DFT results

According to DFT (PBE), a (110) slab of AuInSn2 (space group P4/mmm) (9.7 Å film) has a work function of 4.19 eV.

At the DFT (PBE) level, a (001) slab of Hf2ZrC3 (space group Immm) (19.8 Å film) shows a work function of 3.59 eV.

According to DFT (PBE), the (110) surface of HfTi2N3 (space group I4/mmm) (8.7 Å film) has a work function of 2.38 eV.

According to revPBE, a (110) slab of CsCl-type MgRh (13.1 Å film) has a work function of 4.09 eV.

According to DFT (PBE), a (100) slab of YSc4N5 (space group C2/m) (4.7 Å film) has a work function of 3.81 eV.

At the DFT (PBEsol) level, a (10-11) slab of Ta2C (space group R-3m) (13.2 Å film) (remark: doubtful: the cells may differ in a second way, such as a distortion that only some of them made, so their differences needn't come from the stated change) shows a work function of 4.27 eV.

At the r2SCAN meta-GGA level, a (10-10) slab of TaN (space group P-62m) (10.6 Å film) shows a work function of 3.70 eV. When TaN (phase not stated) is measured, the work function is 4.3 eV (film, approximate, gate metal).

At the BLYP level, a (11-20) slab of AuAgIn (space group R3m) (6.2 Å film) shows a work function of 4.07 eV.